Computed values

* Bi4(P2Se6)3 [P-1], S on Se's site, site 2i at 0.17 0.78 0.3: r2SCAN+rVV10 with HSE06 band edges (+/0) charge transition level above the VBM 0.07 eV, (+/0) charge transition level below the CBM 1.98 eV
* AlCa3P3 [Pnma, no. 62], substitutional Co impurity at the Al site (Co_Al): hybrid DFT (HSE06) (0/−) charge transition level above the VBM 0.14 eV, (0/−) charge transition level below the CBM 1.42 eV, (−/2−) charge transition level above the VBM 1.55 eV, (−/2−) charge transition level below the CBM 0.01 eV
* BeSnAsP [I212121], Al on Sn's site: hybrid DFT (HSE06) (0/−) charge transition level above the VBM 0.03 eV, (0/−) charge transition level below the CBM 1.35 eV
* TiBa3S5 [I4/mcm, no. 140], substitutional K impurity at the Ba site (K_Ba), Wyckoff position 8h (0.16, 0.66, 0): DD-RSH-CAM (+/−) charge transition level above the VBM 0.62 eV, (+/−) charge transition level below the CBM 2.10 eV